Simulation summary

Calculations on SiH3Cl(ads) → SiH3(ads) + Cl(ads) on MoSi2(112) (tetragonal, Si termination, I precoverage 5.6 nm⁻²) (supercell area of 1.24 nm²) with rev-vdW-DF2 (remark: this method missed its lab check on clean surfaces' barriers; the barrier may be too high, as the path starts above the reactants' lowest state; the surface itself rearranges; the layer rearranges into a higher form than its reference, and a lower one may exist; the search may have missed a lower arrangement of the layer) yield a saddle-point energy with respect to the gaseous reactant of 1.24 eV.

With DD-r2SCAN, we obtain for the Hf_Y–Ca_Y complex in C-type Y2O3 (lowest-energy configuration for each charge state) (remark: the supercell may bias an open shell's anisotropy; not checked against measurements) a biaxial strain coefficient of the defect formation energy ((001) plane, tensile positive), lowest value over all orientations, charge state +1, Fermi energy at the valence-band edge of 33 meV/%, a largest (most positive) strain derivative of the formation energy among defect orientations, (001) biaxial tension, charge state +1, Fermi level at the valence band maximum of 55 meV/%, a strain derivative of the defect formation energy for uniaxial stress along [110] (tensile strain positive), charge state +1, EF at the VBM, minimum over defect orientations of -5 meV/% and a formation energy change per unit tensile strain under [110] uniaxial stress, highest value over orientations, q = +1, EF at the valence band maximum of 49 meV/%.